According to r²SCAN+U+rVV10, In3Cr2Br9 (P3m1) has a magnetisation of 0.085 T.
According to r²SCAN+U, BaCuCrF7 (Cc) has a magnetisation of 0.18 T.